Simulation summary

At the r2SCAN+rVV10 level, paired Sc_Al and O_N substituents at the 180° DW on (112̄0) in wz-AlN (armchair polarity inversion boundary, defect pair with q = +1 at (0.333, 0.667, 0) and (-0.333, 0.333, 0) in nonpolar parent coordinates, areal pair density 1/(107 Å²)) shows a shortest bond length of O in the energetically favoured domain of 1.90 Å and a Bader charge on O in the energetically favored domain of -1.72 e.